First-principles data

LDA predicts that hexagonal NbMoIr6 [P-6m2, hexagonal] (+1.6% uniaxial strain along [1-100]) has a theoretical band gap E_g of 0.00 eV.
r2SCAN gives rhombohedral Rh2NiAl4 [R-3m, rhombohedral] a DOS near E_F (about ±0.2 eV) of 0.277 states/eV per atom.
rVV10 predicts that Ta3Nb2CN4 [P3m1] has a formation energy per atom of -0.98 eV atom⁻¹.
PBEsol gives AlB3NP3 [Pm] a formation energy per atom of -0.17 eV atom⁻¹.